Simulation summary

crystal, system, theory, remark, result
a-GaZnO (Ga:Zn = 1:2), "O atom (bonded to 2 Ga and 2 Zn; 3.57 Å from the defect) at an O vacancy with one H 2.6 Å away (charge -1; as H on metal; the missing O was bonded to 4 Zn; the metals nearest to the vacant site are Zn at 1.5 Å, Zn at 1.6 Å, Zn at 1.8 Å, Zn at 2.1 Å and Zn at 3.5 Å)", LAK on r2SCAN geometries, "such values missed their lab check; a learned potential made the glass; metals trap two of the electrons, and in HSE06 such forms are almost never as stable as charge +1", ¹⁷O C_Q -3.25 MHz
amorphous oxide with a metal composition of In:Ga:Zn = 2:3:1, "O atom (bonded to 2 In and 1 Ga; 2.90 Å from the defect) at an O vacancy holding one H (charge -1; as H on metal; the missing O was bonded to 1 In and 2 Ga; nearest metals In at 1.8 Å, Ga at 1.8 Å, Ga at 2.4 Å, Zn at 2.8 Å and In at 2.9 Å)", HSE06 on r2SCAN geometries, "such values missed their lab check; a learned potential made the glass; metals trap two of the electrons, and in HSE06 such forms are almost never as stable as charge +1", ¹⁷O C_Q 5.73 MHz
a-InZnO (In:Zn = 2:1), "O atom (bonded to 3 In; 3.31 Å from the defect) at interstitial H (charge -1; as a hydroxyl; nearest metals Zn at 2.4 Å, In at 2.5 Å, Zn at 2.6 Å, In at 2.8 Å and In at 3.1 Å)", HSE06 on r2SCAN geometries, "such values missed their lab check; a learned potential made the glass; metals trap two of the electrons, and in HSE06 such forms are almost never as stable as charge +1; includes a lasting rearrangement of the glass", ¹⁷O C_Q 4.63 MHz
amorphous In-Ga oxide (In:Ga = 1:5), "O atom (bonded to 1 In and 3 Ga; to 1 In and 2 Ga without the defect; 2.46 Å from the defect) at interstitial H (charge -1; as H on metal; nearest metals Ga at 1.9 Å, In at 1.9 Å, Ga at 3.0 Å, Ga at 3.2 Å and Ga at 3.5 Å)", LAK on r2SCAN geometries, such values missed their lab check; a learned potential made the glass; usually not the lowest form at this charge, ¹⁷O C_Q 4.35 MHz
amorphous In-Ga-Zn oxide (In:Ga:Zn = 3:2:1), "O atom (bonded to 2 In and 1 Ga; 2.87 Å from the defect) at an O vacancy holding one H (charge -1; as H on metal; the missing O was bonded to 1 In and 2 Ga; nearest metals Ga at 1.8 Å, In at 2.4 Å, Ga at 2.8 Å, In at 3.4 Å and Ga at 3.5 Å)", r2SCAN, "such values missed their lab check; a learned potential made the glass; it may ionize in a larger cell; metals trap two of the electrons, and in HSE06 such forms are almost never as stable as charge +1", ¹⁷O C_Q 5.65 MHz; electric field gradient asymmetry parameter 0.50
amorphous oxide with a metal composition of In:Ga:Zn = 2:1:2, "O atom (bonded to 1 In, 1 Ga and 1 Zn at 1.82 to 2.12 Å), no defects, quench #7", HSE06 on r2SCAN geometries, such values missed their lab check; a learned potential made the glass, ¹⁷O C_Q 5.54 MHz
amorphous Ga2O3, "O atom (bonded to 3 Ga; 3.71 Å from the defect) at interstitial H (charge -1; as a hydroxyl; nearest metals Ga at 2.4 Å, Ga at 2.4 Å, Ga at 2.6 Å, Ga at 2.6 Å and Ga at 2.6 Å)", r2SCAN, such values missed their lab check; a learned potential made the glass; metals trap two of the electrons; includes a lasting rearrangement of the glass, ¹⁷O C_Q 5.41 MHz; electric field gradient asymmetry parameter 0.32
amorphous In-Ga oxide (In:Ga = 2:1), "O atom (bonded to 1 In and 2 Ga; 2.41 Å from the defect) at an O vacancy holding one H (charge -1; as H on metal; the missing O was bonded to 1 In and 2 Ga; nearest metals In at 1.5 Å, Ga at 2.1 Å, Ga at 2.1 Å, In at 3.2 Å and Ga at 3.4 Å)", r2SCAN, "such values missed their lab check; a learned potential made the glass; the structure isn't a minimum in HSE06; it may ionize in a larger cell; metals trap two of the electrons, and in HSE06 such forms are almost never as stable as charge +1", ¹⁷O C_Q 5.72 MHz; electric field gradient asymmetry parameter 0.63
a-InGaO (In:Ga = 1:1), "O atom (bonded to 4 Ga; 2.57 Å from the defect) at an O vacancy with one H 3.7 Å away (charge -1; as H on metal; the missing O was bonded to 1 In and 2 Ga; the metals nearest to the vacant site are In at 1.5 Å, In at 2.0 Å, In at 2.4 Å, In at 3.3 Å and Ga at 3.3 Å)", LAK on r2SCAN geometries, "such values missed their lab check; a learned potential made the glass; it may ionize in a larger cell; metals trap two of the electrons, and in HSE06 such forms are almost never as stable as charge +1", ¹⁷O C_Q 3.00 MHz
amorphous oxide with a metal composition of In:Ga:Zn = 1:2:1, "O atom (bonded to 2 In and 2 Zn; 3.08 Å from the defect) at an O vacancy (charge +2; the missing O was bonded to 1 In, 1 Ga and 1 Zn; nearest metals Ga at 1.9 Å, Zn at 2.1 Å, In at 3.0 Å, In at 3.1 Å and In at 3.4 Å)", LAK on r2SCAN geometries, "such values missed their lab check; a learned potential made the glass; the structure isn't a minimum in HSE06; includes a lasting rearrangement of the glass; the sign means little, as η is near 1", ¹⁷O C_Q -1.49 MHz
a-InZnO (In:Zn = 1:3), "O atom (bonded to 3 Zn at 1.87 to 1.90 Å), no defects, quench #6", HSE06 on r2SCAN geometries, such values missed their lab check; a learned potential made the glass, ¹⁷O C_Q 4.34 MHz
amorphous oxide with a metal composition of In:Ga:Zn = 1:1:2, "O atom (bonded to 2 Ga and 1 Zn; to 1 In, 2 Ga and 1 Zn without the defect; 3.02 Å from the defect) at interstitial H (charge -1; as a hydroxyl; nearest metals Ga at 2.3 Å, Zn at 2.5 Å, Ga at 2.5 Å, Ga at 2.8 Å and Zn at 3.0 Å)", HSE06 on r2SCAN geometries, "such values missed their lab check; a learned potential made the glass; metals trap two of the electrons, and in HSE06 such forms are almost never as stable as charge +1; includes a lasting rearrangement of the glass", ¹⁷O C_Q 5.25 MHz
amorphous oxide with a metal composition of In:Ga:Zn = 4:1:1, "O atom (bonded to 2 In and 1 Ga; 3.33 Å from the defect) at an O vacancy holding two H (charge 0; as two H on metals; the missing O was bonded to 3 In; nearest metals In at 2.1 Å, In at 2.2 Å, In at 2.2 Å, In at 3.0 Å and In at 3.4 Å)", HSE06 on r2SCAN geometries, such values missed their lab check; a learned potential made the glass, ¹⁷O C_Q 6.19 MHz
a-GaZnO (Ga:Zn = 1:5), "O atom (bonded to 4 Zn; 3.72 Å from the defect) at interstitial H (charge -1; as a hydroxyl; nearest metals Zn at 2.5 Å, Zn at 2.5 Å, Zn at 2.8 Å, Zn at 2.9 Å and Ga at 3.0 Å)", r2SCAN, "such values missed their lab check; a learned potential made the glass; metals trap two of the electrons, and in HSE06 such forms are almost never as stable as charge +1; includes a lasting rearrangement of the glass", ¹⁷O C_Q -1.14 MHz; electric field gradient asymmetry parameter 0.85
a-InZnO (In:Zn = 1:5), "O atom (bonded to 4 Zn; 3.78 Å from the defect) at an O vacancy holding one H (charge -1; as H on metal; the missing O was bonded to 1 In and 3 Zn; nearest metals Zn at 1.8 Å, Zn at 2.0 Å, Zn at 2.2 Å, In at 2.7 Å and Zn at 3.0 Å)", HSE06 on r2SCAN geometries, "such values missed their lab check; a learned potential made the glass; it may ionize in a larger cell; metals trap two of the electrons, and in HSE06 such forms are almost never as stable as charge +1; includes a lasting rearrangement of the glass", ¹⁷O C_Q 3.35 MHz
a-GaZnO (Ga:Zn = 1:1), "O atom (bonded to 1 Ga and 3 Zn; 3.42 Å from the defect) at interstitial H (charge -1; as H on metal; nearest metals Ga at 1.6 Å, Zn at 2.2 Å, Ga at 2.5 Å, Zn at 2.9 Å and Zn at 3.0 Å)", HSE06 on r2SCAN geometries, such values missed their lab check; a learned potential made the glass; usually not the lowest form at this charge, ¹⁷O C_Q -3.96 MHz